According to LAK on r2SCAN geometries, an H atom (neighbours Zn at 1.85 Å (which has 4 O); nearest O at 2.37 and 2.59 Å) with the most spin in its sphere at interstitial H (charge 0; as H on metal; nearest metals Zn at 1.9 Å, In at 2.7 Å, Ga at 2.9 Å, Ga at 3.2 Å and In at 3.2 Å) in InGaZnO4 in the amorphous phase (remark: a learned potential made the glass; the structure isn't a minimum in HSE06; this form is never the stable one in HSE06) has a s contribution to the local spin moment in the PAW sphere of 0.288 electrons.